Simulation summary

| compound | symmetry | system | method | remark | result |
|---|---|---|---|---|---|
| gaseous AlF2Cl | - | name: chlorodifluoroaluminium | r2SCAN-D4//ωB97X-D3(BJ) | this method's mean absolute error is over its lab check's limit | vertical ionization energy 12.46 eV |
| hydroxylated monoclinic ZrO₂ (-111) surface with a bridging OH density of 4.5 nm⁻² | - | reaction O-H* + Ru(EtCp)2 → O-Ru(EtCp)* + EtCpH (Ru(EtCp)2 = bis(ethylcyclopentadienyl)ruthenium) at a full inhibitor layer of butanethiol (bound by BuSH + OH* → C4H9S* + H2O; 3.0 per nm²), less one molecule per cell,, supercell area 1.33 nm², p_gas = 10 Pa | transition-state theory on rev-vdW-DF2//r2SCAN+rVV10 | not checked against measurements; from a constrained structure, not a true saddle; other bonds change too; with estimated vibrations | log10 of net reaction events per site per second at 150 °C, disregarding competing reactions -20.9; log10 of net reaction events per site per second at 250 °C, disregarding competing reactions -17.3; log10 of net reaction events per site per second at 350 °C, disregarding competing reactions -14.8 |
| amorphous SiO₂ surface bearing 4.1 OH groups per nm² | - | reaction C5H13O2Si* + H2 → C5H14O2Si + H* at a full inhibitor layer of trimethoxy(propyl)silane (bound by Si(nPr)(OMe)3 + H* → SiC5H13O2* + CH4O; 2.8 per nm²), cell footprint 1.45 nm² | r2SCAN+rVV10 | one patch of a glass that a learned potential made; the slab has a lower form | Si–H separation at the saddle point for the bond that forms 1.66 Å; H–O separation at the saddle point for the bond that forms 1.09 Å; interatomic H–H distance at the TS for a bond that breaks 1.19 Å; Si–O separation at the saddle point for the bond that breaks 1.91 Å; lower bound on the saddle-point imaginary frequency 919 cm⁻¹; ZPE contribution to the energy of the transition state measured from the separated reactants 0.14 eV |
| oxygen vacancy in amorphous indium–gallium–zinc oxide (In:Ga:Zn atomic ratio 1:1:4) | - | 156-atom cell, configuration 1, Fermi energy at the conduction band edge, ½O₂ reference | HSE06 (relaxed in HSE06) | a learned potential made the glass; not checked against measurements | E_f at the most stable site (q = +2) 2.24 eV; E_f at the most stable site (q = 0) 2.28 eV |
| gas-phase dissociation Ga(Me-amd) → Ga + Me-amd | - | Me-amd: N,N'-dimethylacetamidinato | ωB97M-V//ωB97X-D3(BJ) | not checked against measurements | BDE at 0 K 3.61 eV |
| gas-phase reaction cyclo[C(CH2CH3)CH2CH2CHCHCH] → cyclo[C(CHCH3)CH2CHCHCHCH] + H2 | - | - | optB88-vdW//PBE0-D3(BJ) | not checked against measurements | enthalpy of reaction at 298 K 80.9 kJ/mol |
| ordered Hf₀.₅Zr₀.₅O₂ | P-1, triclinic | C interstitial, ordered alloy | HSE06 | a lower state may be missing; a charge may not be stable; the host's gap may be too narrow; this method missed its lab check | (+/2+) CTL above the VBM 3.61 eV; (+/2+) CTL below the CBM 1.84 eV; (0/+) CTL above the VBM 3.62 eV; (0/+) CTL below the CBM 1.83 eV |
| H-covered 3C-SiC(001)-2×1 | - | band of the Si-H stretch of SiH bonded to two C and Si (one mode per cell) at the reacting site after the step CH3(g) + H* → CH4(g) (at a surface Si atom), cell covering 1.5 square nanometres | PBEsol | the product may have lower forms | average bond length for the stretching mode 1.504 Å |
| Pd at the Cu(111)‖3C-SiC(111) coincidence interface, SiC being Si-terminated | - | solute coverage 1 atom per 0.72 nm², 13:9 coincidence cell, 13.9° rotation, SiC strained -1.4% and -1.4% | PBEsol | the same calculation in r2SCAN missed its lab check; an idealized interface, with no sites tried inside the SiC; the conductor would break within itself first | effect of solute on work of separation, per solute atom, Rice-Wang (positive = cohesion-enhancing, negative = embrittling), Cu-side fracture surface carrying the solute 0.09 eV |
| gaseous TaI | - | name: tantalum monoiodide | CCSD(T)//ωB97X-D3(BJ) | not checked against measurements; includes a large, rough spin-orbit shift; a ground state's spin is unsure | adiabatic electron affinity E_ea 1.90 eV |
| SiHF₂* dissociation to SiHF* + F* at the (321) surface of molybdenum | - | - | harmonic transition-state theory on rev-vdW-DF2 | this method missed its lab check on barriers | log₁₀ of the forward rate constant k_f (s⁻¹) at 200 °C 9.8; log₁₀ of the forward rate constant k_f (s⁻¹) at 300 °C 10.4; log₁₀ of the forward rate constant k_f (s⁻¹) at 400 °C 10.8; log10 of the site-normalized backward rate constant in s⁻¹ at unit coverages, 300 °C 4.1 |
| BCl3 adsorbed on bare Ni(111) | - | coverage 1.20 per nm², intact | vdW-DF2 | the same calculation in r2SCAN+rVV10 missed its lab check; at best metastable, as a reacted form is lower in r2SCAN+rVV10 | adsorbate binding energy E_b (more negative = stronger binding) -0.25 eV |